Calculated properties

| compound | functional | memory window [V] | log10 of the retention time in seconds | log10 of the erase time in seconds |
|---|---|---|---|---|
| four-coordinate N next to Nb in the HfO2 layer of a HfO2 (5 nm)/SiO2 (3 nm) stack | HSE06 defect levels and relaxation energies in a Poisson and trap-rate device model | 3.17 | 3.73 | -3.83 |